Simulation summary

formula	space group	case	theory	result
CsCl-type AlRu	-	-	BEEF-vdW	density of electronic states g(E) within roughly 0.4 eV on either side of the Fermi level 0.809 states/eV per atom
Ti2VSi3	Amm2	(010) surface, 7.5 Å film	r²SCAN	electron work function 4.45 eV